Calculated properties

compound & space group & system & functional & remark & result \\
\hline
dissociation of adsorbed SiI$_{3}$N(CH$_{3}$)$_{2}$ into adsorbed N(CH$_{3}$)$_{2}$ and SiI$_{3}$ on the (110) surface of tetragonal MoSi$_{2}$, Mo/Si-terminated & - & - & rev-vdW-DF2 & not checked against measurements & Δ$_{r}$E for separately adsorbed species -0.35 eV \\
Fe_6 supported on non-terminated Si(100) with a p(2×2) buckled-dimer structure & - & lowest form found, unreacted with the surface & rev-vdW-DF2 & the same calculation in r2SCAN+rVV10 missed its lab check; an atom lies within the surface; the lowest form lies wholly beneath the top layer; the intact adatom is only metastable; a larger cell may hold a lower, longer shape; a cluster reacted with the surface in this method; its magnetic state differs between methods; the flat form isn't level & island binding energy per atom with respect to well-separated adatoms (> 0 if bound) 0.70 eV \\
surface formed by adsorbing HBr on bare GaAs(110) at an areal density of 0.7 nm⁻² & - & 1.35 nm² cell & r2SCAN+rVV10 & - & mean atoms-in-molecules (AIM) charge by Bader partitioning for added H with As coordination number 1 -0.20 e; d(H-As), mean for added H bonded to 1 As 1.509 Å \\
interstitial H near the interface of Hf$_{0.5}$Zr$_{0.5}$O$_{2}$/SiO$_{2}$ on Si(001) & - & 0.7 Å into the amorphous SiO2 from interface 2, the first interface of SiO2 with Hf0.5Zr0.5O2, bonded to 1 O at charge +1, bonded to 1 Hf + 1 Zr at charge -1 & DFT-HSE06 & one site in one model; the H stays a proton, with its electrons on the stack's own atoms & M$_{tot}$ (spin) for charge state 0 1 Bohr magnetons; nearest-neighbor distance of the H atom, to O, charge state 0 0.975 Å; intrinsic atomic orbital charge, H atom, q = 0 0.41 e; largest Hirshfeld atomic magnetic moment, on Hf, in charge state 0 0.41 Bohr magnetons \\
amorphous HfO2 with 6.7 OH per nm² & - & Ta atom (in C12H29N3Ta; bonded to 3 N, and to 2 O of the surface) of the adsorbed product of the step O-H* + Ta(NtBu)(NEt2)3 → O-Ta(NtBu)(NEt2)2* + HNEt2, coverage 0.84 per nm² & r2SCAN on r2SCAN+rVV10 geometries & one small patch, and a learned potential made the glass; the product may have lower forms & ground-state Bader charge of Ta 2.53 e; Bader charge of Ta with the core hole (hole charge included) 2.34 e; extra electrons in the adsorbate's Bader volumes with the core hole relative to the ground state (overestimate of charge transfer) 0.25 \\
Hf1 O4 Zr1 & Pc & hydrogen-carbon pair ($\mathrm{H_{i}}$–$\mathrm{C_{O}}$), on the O site with 2 Hf + 2 Zr neighbours at a mean 2.19 Å, net spin 1 μB at charge 0 and 0 μB at charge -1, in a metastable form at charge 0 & HSE06 + one-dimensional multiphonon theory & one charge is never the lowest (negative U); the host also self-traps holes; from an extrapolated curve; other routes probably dominate; such values missed their lab check badly, and real capture can be far faster & direct nonradiative multiphonon hole capture cross section at room temperature, initial charge state -1 6.4e-19 cm²; direct nonradiative multiphonon hole capture cross section at T = 150 K, initial charge state -1 1.8e-19 cm²; direct nonradiative multiphonon hole capture cross section at T = 450 K, initial charge state -1 3.2e-18 cm²; C$_{p}$ (300 K, direct multiphonon capture, defect charge q = -1 before capture) 4.7e-12 cm³/s; thermal activation energy of σ$_{p}$ near 300 K, hole capture by the defect in charge state -1 0.09 eV \\
the aqueous reaction H2O2 + Si(OH)3(OGe(OH)3) → Si(OH)3(OOH) + Ge(OH)4 & - & undissociated molecules at 1 mol/L in pure water, no explicit solvent & LC-ωPBE-D3(BJ)/SMD//B3LYP-D4 & checked against only a few measurements & Gibbs free energy change for the reaction at 25 °C 22.9 kJ mol⁻¹ \\
rutile GeO2 & P42/mnm & Cr on Ge's site, charge +1, spin 1/2, about D2h symmetry, nucleus: O with 1 Cr at 1.88 Å and 2 Ge at 1.91 Å, 1.88 Å from the atom with the most spin, mean of 2 alike & DFT-HSE06 & - & a$_{iso}$(¹⁷O) 3.03 MHz; axial component of the ¹⁷O hyperfine tensor, (A∥ − A$_{iso}$)/2 -2.23 MHz; oxygen-17 quadrupole coupling constant (QCC) 5.94 MHz; asymmetry parameter η 0.23; Voronoi atomic spin population ρ -0.029 electrons; atomic s spin population ρ$_{s}$ (PAW sphere) -0.001 electrons \\
the transition state for diffusion of N into the Rh(100) surface & - & the most weakly bound atom of an adsorbed layer of 10.4 N atoms/nm² (6 per cell), with the others left on the surface, between its most stable site up to 2.15 Å deep and that 2.15 to 4.3 Å deep & rev-vdW-DF2 & a whole plane shifted sideways, so it may depend on the slab's size & N z-coordinate relative to the top atoms of the clean slab (positive towards vacuum) -0.82 Å; minimum N–Rh interatomic distance 1.82 Å; distance from N to its nearest N neighbor in the adlayer 3.03 Å; N Bader charge -0.68 e \\
gas-phase dissociative ionization e⁻ + Mn(OH)(acac) → Mn(acac) + OH⁺ + 2 e⁻ & - & acac: acetylacetonato & PBE0-D3(BJ)//ωB97X-D3(BJ) & not checked against measurements & 0 K thermochemical limit for the reaction 17.18 eV \\
In-Ga-O in the amorphous phase (In:Ga at. ratio 1:5) & - & Ga atom (neighbours O at 1.85, 1.85, 1.87 and 1.87 Å; nearest metal Ga at 3.07 Å; 2.13 Å from the defect) at an O vacancy (charge +2; the missing O was bonded to 3 Ga; nearest metals Ga at 1.6 Å, Ga at 2.0 Å, Ga at 2.1 Å, In at 2.9 Å and Ga at 3.6 Å) & HSE06 on r2SCAN geometries & such values missed their lab check; a learned potential made the glass & ⁷¹Ga C_Q 25.6 MHz; electric field gradient asymmetry parameter 0.04 \\
c-BN & - & magnesium-carbon pair ($\mathrm{Mg_{B}}$–$\mathrm{C_{B}}$), charge -2, C1 symmetry, local vibrational mode: the only one & DFT-r2SCAN & may lie within the host's longitudinal optical band & KE(defect C)/KE(mode) 0.51; mode kinetic energy fraction on N at 1.41 Å from the defect's C 0.19; mode kinetic energy fraction on N at 1.45 Å from the defect's C 0.12; angle between ⟨110⟩ and the displacement of the defect C atom 11 ° \\
α-cristobalite SiO$_{2}$(101) slab with single (Q3) silanols at a coverage of 4.9 nm⁻² & - & C atom (in a molecule with no bond to the surface; bonded to 3 H and N; one of 2 alike) of intact adsorbed SiH3(NMe2), coverage 0.61 per nm² & r2SCAN ΔSCF on r2SCAN+rVV10 geometries & not checked against measurements & core-level C 1s binding-energy shift (relative to C bonded to 3 H and N in gaseous SiH3(NMe2)) -0.05 eV; initial-state part of the C 1s shift (relative to C bonded to 3 H and N in gaseous SiH3(NMe2)) 0.67 eV; final-state (screening) part of the C 1s shift (relative to C bonded to 3 H and N in gaseous SiH3(NMe2)) -0.72 eV \\
EtSH adsorbed on bare WC(0001), ending in W & - & coverage 1.14 per nm², intact & r2SCAN+rVV10 & at best metastable, as a reacted form is lower in r2SCAN+rVV10 & q$_{ads}$ (Bader, net) -0.30 e; change in work function on adsorption (ΔΦ) -1.42 eV \\
Ga-Zn-O in the amorphous phase (Ga:Zn at. ratio 2:1) & - & O atom (bonded to 2 Ga and 1 Zn; 2.32 Å from the defect) at an O vacancy with one H 2.3 Å away (charge -1; as H on metal; the missing O was bonded to 2 Ga and 1 Zn; the metals nearest to the vacant site are Zn at 1.2 Å, Ga at 1.7 Å, Ga at 2.5 Å, Ga at 3.0 Å and Ga at 3.1 Å) & LAK on r2SCAN geometries & such values missed their lab check; a learned potential made the glass; metals trap two of the electrons; the sign means little, as η is near 1 & ¹⁷O quadrupolar coupling constant C_Q -4.46 MHz \\
a-In–Ga–Zn–O with cation ratio In:Ga:Zn = 2:3:1 & - & O atom (bonded to 1 In and 2 Ga; to 1 In and 3 Ga without the defect; 3.17 Å from the defect) at an O vacancy holding one H (charge -1; as H on metal; the missing O was bonded to 1 In, 1 Ga and 1 Zn; nearest metals In at 1.8 Å, Zn at 2.1 Å, Ga at 2.3 Å, In at 3.2 Å and In at 3.3 Å) & HSE06 on r2SCAN geometries & such values missed their lab check; a learned potential made the glass; it may ionize in a larger cell; metals trap two of the electrons, and in HSE06 such forms are almost never as stable as charge +1; includes a lasting rearrangement of the glass & ¹⁷O quadrupolar coupling constant C_Q 5.46 MHz \\